Computed values

MgTl2Se4 (P-42m, #111) by r2SCAN -> volume 29.8 Å³ per atom
Au9InSb2 (P-3m1) by WC -> volume 18.7 Å³ per atom
TiSiC2 (P-4m2, #115), under an applied pressure of 6 GPa by BEEF-vdW -> volume 11.5 Å³ per atom
MgNi2Al (Fm-3m, #225) by PBEsol -> volume 12.5 Å³ per atom
Ge2Nb4GaSiSb4 (I-42m, #121) by HSE06 -> volume 18.6 Å³ per atom
Ag2CdGeS4 (I-4, #82), +1.5% (001) biaxial strain by r2SCAN -> volume 23.2 Å³ per atom
Lu2MoO6 (I-42m, #121) by r2SCAN+rVV10 -> volume 13.3 Å³ per atom
TaNb2Sb3 (Imm2) by PBEsol -> volume 20.7 Å³ per atom